MoV₂Sr₃Ge₃ [Pmm2]
functional: DFT-r2SCAN
enthalpy of formation: -0.41 eV atom⁻¹